Calculated properties

With r2SCAN meta-GGA, we obtain for Ta$_3$Nb$_3$W$_2$ (Pmmm, no. 47) an average bond length from Nb to its 8 closest atoms of 2.825 Å.
With DFT (PBE), we obtain for TaNbW12 (Cmmm) an average bond length from Nb to its 8 closest atoms of 2.801 Å.